Simulation summary

crystal & case & method & remark & minimum O–Ru separation across the vacancy [Å] \\
\hline
Ru vacancy in a stack of amorphous SiO2 between Ru(0001) electrodes with 1.1 more O per nm² & topmost electrode plane facing the oxide at interface 1, 1 O + 9 Ru ligands, N$_{s}$ = 10.5×10¹³ cm⁻² & DFT-r2SCAN & one site in one model & 2.07 \\